Calculated properties

the reaction CHC* → CH* + C* on W(110) was studied in harmonic transition-state theory on r2SCAN+rVV10//rev-vdW-DF2 (remark: the same calculation in rev-vdW-DF2 missed its lab check on barriers), where its log10 of the forward rate constant in s⁻¹ (200 °C) equals -0.7, its log10 of the forward rate constant in s⁻¹ (300 °C) equals 1.8, its log10 of the forward rate constant in s⁻¹ (400 °C) equals 3.5 and its log10 of the backward rate constant in s⁻¹ (300 °C, per site at unit coverages) equals -0.8.
The Sn_Ga–V_Zn center in monoclinic InGaZnO4 (space group P2/m, monoclinic) (Ga and Zn ordered in rows, charge 0, spin 1/2, about C1 symmetry, nucleus: In with 6 O at 2.13 to 2.21 Å, 2.2 Å from the atom with the most spin) was studied in r2SCAN on HSE06 geometries (remark: this charge is never the stable one), where its quadrupole coupling eQVzz/h of ¹¹⁵In equals 141 MHz and its net spin on the atom (in its Voronoi cell) equals -0.006 electrons.
N_O in amorphous In-Ga-Zn-O (In:Ga:Zn = 1:2:1) (O site, d(O–Ga) = 1.82, 1.90 Å and d(O–In) = 2.20 Å in the pristine structure, EF = E_CBM, chemical potentials from ½N2 and ½O2) was studied in HISS (remark: a learned potential made the glass; not checked against measurements, and a related check on crystals missed; a single hole may be bound too weakly; one site in one model), where its formation energy (charge 0) equals 4.85 eV.
wurtzite Al0.75Sc0.25N with Zn on 4.17% of the cation sites and Hf on 4.17% of the cation sites (stress-free, one quasi-random Al32Sc12Hf2Zn2N48 cell) was studied in r²SCAN (remark: not checked against measurements), where its lattice constant a equals 3.251 Å and its lattice constant c equals 5.028 Å.